Computed values

tetragonal LiBi intermetallic in P4/mmm, #123, tin at the bismuth position (Sn$_{\mathrm{Bi}}$), 1 out of 16 / AM05 / DOS near E$_F$ (about ±0.4 eV): 0.339 states/eV per atom
tetragonal Y$_5$PtZn$_4$ intermetallic in P4/mmm, #123 / PET-OMAD-S (machine-learned potential) / E$_{form}$: -0.54 eV atom⁻¹
trigonal CoAl$_{11}$ intermetallic in P$\bar{3}$m1, #164, nickel at the cobalt position (Ni$_{\mathrm{Co}}$), 1 out of 4 / HSE06 / DOS near E$_F$ (about ±0.4 eV): 0.352 states/eV per atom / electron spin polarization in an energy window around E$_F$: -4.34 %
orthorhombic In$_4$NAs$_3$ in Amm2, #38, neutral arsenic-site vacancy (V$_{\mathrm{As}}$) (site 2 of 2), 32-atom supercell / HSE06 / DOS near E$_F$ (about ±0.4 eV): 0.081 states/eV per atom
hexagonal niobium cobalt phosphide (NbCoP) in P$\bar{6}$2m, #189 / PBEsol / lowest zone-center optical phonon frequency (negative if imaginary): 163.0 cm⁻¹
triclinic Ta$_3$Nb$_5$As$_3$P$_5$ in P1, #1 / HISS / DOS near E$_F$ (about ±0.4 eV): 0.126 states/eV per atom
orthorhombic gallium aluminum antimonide (GaAl$_3$Sb$_4$) in Pmm2, #25, neutral antimony antisite on the aluminum site (Sb$_{\mathrm{Al}}$) (site 2 of 2), 32-atom cell, μ$_i$ = μ$_i$(pure element) / HSE06 (remark: doubtful: it includes the strain energy of another functional's geometry) / ΔE$_f$: 2.14 eV
hexagonal hafnium sulfide (Hf$_2$S) in P6$_3$/mmc, #194, gallium at the hafnium position (Ga$_{\mathrm{Hf}}$), 1 out of 16 / PET-OMat-S (machine-learned potential) / substitutional energy: 1.08 eV
nickel zinc oxide (Ni$_4$ZnO$_5$), (001)-oriented film, film thickness ~7 Å, {110}-oriented with respect to the parent cubic axes, Mn in place of the outermost Ni / PBEsol+DMFT / largest local d moment surviving at long times in the paramagnet: 4.805 μB / maximum equal-time d-shell moment: 4.825 μB
tetragonal Ti$_2$MoPd intermetallic in P4/mmm, #123, chromium at the molybdenum position (Cr$_{\mathrm{Mo}}$), 1 out of 8 / r2SCAN / substitutional energy: 0.63 eV
Sc8Ta in I4/mmm / HSE06 (remark: doubtful: it includes the strain energy of another functional's geometry) / E$_{form}$: 0.08 eV atom⁻¹
tetragonal cobalt nickel antimonide (CoNi$_2$Sb) in P4/mmm, #123 / PBEsol / E$_{form}$: -0.10 eV atom⁻¹
Ta2TiNb12 in I4/m / HSE03 / DOS near E$_F$ (about ±0.4 eV): 1.242 states/eV per atom / excess enthalpy over a mechanical mixture of I4/m TiNb$_4$ and I4/m TaNb$_4$: 0.448 meV atom⁻¹
HfAg4Au4 in Cm / PBEsol / E$_{form}$: -0.13 eV atom⁻¹
hexagonal Ru$_3$Co intermetallic in P6$_3$/mmc, #194, (0001) face, 4.2 Å thick film / PBEsol / γ$_{surf}$: 2.82 J m-2
Ti$_3$In$_2$ intermetallic, (10$\bar{1}$1)-oriented film, film thickness ~8 Å, {411}-oriented with respect to the parent cubic axes, Tl in place of the outermost In / r2SCAN / DOS near E$_F$ (about ±0.2 eV): 0.654 states/eV per atom / electron spin polarization in an energy window around E$_F$: 8.43 % / largest local spin magnetic moment μ$_{spin}$: 0.904 μB
Pd2Cu3Ga8 in Cmmm, (010) surface, 12.3 Å film / r2SCAN+SOC (remark: doubtful) / DOS near E$_F$ (about ±0.2 eV): 0.261 states/eV per atom
beta-MgMoO4 in C2/m, Pb substituting for Mo (site 1 of 2), 1 in 4 / r2SCAN / lowest photon energy hν with α ≥ 10 μm⁻¹: 4.129 eV / reflectivity at 589 nm: 13.18 % / index of refraction n for 589 nm light: 2.137 / 589 nm extinction coefficient: 0.076 / index of refraction n for 193 nm light: 1.768 / 193 nm extinction coefficient: 0.721
trigonal FeCoNi$_2$ intermetallic in P$\bar{3}$m1, #164 / PBEsol+DMFT / largest local d moment surviving at long times in the paramagnet: 1.796 μB / maximum equal-time d-shell moment: 2.376 μB
tetragonal strontium rhodium gold nitride (Sr$_2$RhAuN) in P4/mmm, #123 / PBEsol / elastic constant C$_{33}$: 313.5 GPa / elastic constant C$_{44}$: 26.17 GPa / ν$_{VRH}$: 0.283 / longitudinal sound velocity v$_l$ (polycrystalline): 4.108 km s⁻¹ / transverse sound velocity v$_t$ of the polycrystalline aggregate: 2.261 km s⁻¹ / Debye temperature from elastic constants: 271.0 K
Cu2ZrTe3 in C2/m / r2SCAN / atomic volume: 25.5 A^3/atom
hexagonal hafnium gallium nitride (Hf$_2$GaN) in P6$_3$/mmc, #194 / rev-vdW-DF2 (remark: doubtful: it includes the strain energy of another functional's geometry) / E$_{form}$: -1.33 eV atom⁻¹
CuMoO$_4$-III / mBEEF (remark: not the ground state) / calculated width of the largest electronic gap close to E$_F$: 0.800 eV / calculated energy separation between the highest filled and lowest empty states: 0.800 eV
rhombohedral Ge$_5$Si$_4$C in R3m, #160, (11$\bar{2}$0) face, 7.6 Å thick film / HISS / calculated band gap E$_g$: 0.39 eV